First-principles data

Formula	Functional	Remark	Result
ZnS (110) [F-43m]/Si (100) [Fd-3m] interface, fit 3	r2SCAN+rVV10	-	work of separation 1.30 J/m²; shortest distance across 2.28 Å; interface dipole -0.248 eV
V3Sb (100) [Pm-3n]/Au (111) [Fm-3m] interface	r2SCAN+rVV10	-	work of separation 2.79 J/m²; shortest distance across 2.51 Å; contact potential -1.60 eV
SrAl4O7 (001) [C2/c]/CdZnTe2 (112) [P-4m2] [zincblende (110)] interface, fit 2	r2SCAN+rVV10	-	work of separation 0.733 J/m²; shortest distance across 1.96 Å; interface dipole -0.437 eV
TaRuSb (110) [F-43m]/KMnF3 (110) [Pm-3m] interface, fit 2	r2SCAN+rVV10	-	work of separation 1.41 J/m²; shortest distance across 2.03 Å; interface dipole 0.633 eV
ZnO (10-10) [P63mc]/HfO2 (10-1) [P21/c] interface	r2SCAN+rVV10	-	work of separation 1.83 J/m²; shortest distance across 1.99 Å; interface dipole -0.391 eV
ZrW2 (110) [Fd-3m]/CuAlS2 (110) [I-42d] interface	r2SCAN+rVV10	this method failed a lab check: work of separation	work of separation 2.75 J/m²
Fm-3m ThP(100) on P6/mmm YSi2(10-10)	r2SCAN+rVV10	-	work of separation 1.62 J/m²; shortest distance across 3.07 Å; contact potential -1.58 eV
PdCu3 (111) [Pm-3m]/Ba3As2O8 (0001) [R-3m] interface	r2SCAN+rVV10	this method failed a lab check: work of separation	work of separation 0.516 J/m²